When K3AuS2 (Ibam) is calculated with r²SCAN+rVV10, the mean atomic volume is 30.6 Å3/atom.

We ran PBE on tetragonal NpRu2Si2 (#139) and found that its ΔE_f is -0.60 eV per atom.